At the r²SCAN level, Bᵢ in Ti₅TaC₃ [C2/m] shows a binding energy of one added B atom of 0.10 eV, a volume that one added B atom takes up of 3.9 Å³ and a change of the cell's net moment with one B atom added of 0.00 μB.